a free-standing (100) film of 8 cation layers cut from tetragonal (P42/nmc) Hf0.5Zr0.5O2 (indexed on a 3.6 × 3.6 × 5.2 Å cell, Hf and Zr in alternate planes, with 1 HCl taken up on each face per 37 Å² cell) was studied in LDA on r²SCAN+rVV10 geometries (remark: not checked against measurements; the bare film is only metastable), where its average adsorption energy E_ads per HCl molecule, referenced to the clean slab (negative if favourable) equals -2.922 eV.